Computed values

Crystal  Space group  System  Theory  Remark  Result
O vacancy holding two H in amorphous In2O3  -  site-averaged value  r²SCAN  a learned potential made the glass; not checked against measurements; in r2SCAN it would probably ionise first at some sites  lowest single-hop activation energy Ea for hydroxyl formation by one of two metal-bound H, the other staying on a metal (charge 0) 1.20 eV; lowest barrier for a single H hop between metal atoms, charge state 0 0.72 eV
adsorbate-free MgO(100)  -  reaction Mg* + Hdmae(g) → Mg(dmae)* + H* (on O) (dmae = 2-dimethylaminoethoxide) at a top Mg atom (originally bonded to 5 O), lateral cell area of 1.41 nm²  rev-vdW-DF2//r2SCAN+rVV10  not checked against measurements  ligand uptake energy (negative = exothermic) -0.85 eV
monoclinic InGaZnO4 (IGZO)  P2/m  Pt substitutional on Ga, Ga and Zn ordered in rows, charge +2, spin 1/2, about C1 symmetry, nucleus: In with 6 O at 2.13 to 2.25 Å, 3.68 Å from the atom with the most spin  DD-PBE0 on HSE06 geometries  the isotropic part lacks core polarization  isotropic part of the ¹¹⁵In hyperfine interaction -3.80 MHz; b(¹¹⁵In) (A∥ = a + 2b) 0.29 MHz
elementary step CH3C(CH)C(CH2)CH3* + O* → CH3C(C)C(CH2)CH3* + OH* on Ru(10-15)  -  -  harmonic transition-state theory on optB88-vdW//rev-vdW-DF2  the same calculation in rev-vdW-DF2 missed its lab check on barriers  log10(kf/s⁻¹) at 200 °C, per site at unit coverages 2.6; log10(kf/s⁻¹) at 300 °C, per site at unit coverages 4.4; log10(kf/s⁻¹) at 400 °C, per site at unit coverages 5.7; 300 °C reverse rate constant per site at unit coverages, log10(k/s⁻¹) 1.1